Within r2SCAN, SrIrPt [Imma] is found to have a spectral extent of optical hyperbolicity of 0.00 eV and a ⟨ε2^inter⟩ (800–2500 nm) of 46.